compound	space group	functional	magnetic moment [Bohr magnetons per atom]
TlBiS2	R-3m	r2SCAN+rVV10	0.00